Computed values

- Be2HP [Pmc2_1, #26]: an NMR calculation (GIPAW in r2SCAN-L) Ω_max(³¹P) 278 ppm
- Be2MgP2 [P-3m1, #164], element: P: an NMR calculation (GIPAW in r2SCAN-L) Ω_max(³¹P) 44 ppm